Computed values

[r²SCAN] VGeO₄ in I-4, -2% uniaxial strain parallel to [001]: volume = 18 Å³ per atom
[CHGNet 0.3.0 (machine-learned potential)] Au₂CrO₂ in P-3m1, (0001)-plane biaxial strain: +1%: volume = 14 Å³ per atom
[r²SCAN] Ge₂SiC in P-4m2, 6 GPa: volume = 16 Å³ per atom
[PET-OMAD-S+D3(BJ) (machine-learned potential)] In₅As₄Sb in I-4m2, +2.4% uniaxial strain parallel to [001]: volume = 29 Å³ per atom
[r2SCAN+rVV10] NbNiRhAl₃ in I4/mmm: volume = 14 Å³ per atom
[r2SCAN-L] SiGeO₄ in Cc, (001)-plane biaxial strain: +0.8%: volume = 16 Å³ per atom
[N12] Hg₂Ge₂Bi₃As in C2: volume = 32 Å³ per atom
[r²SCAN] MoB₃ in R-3m: volume = 9 Å³ per atom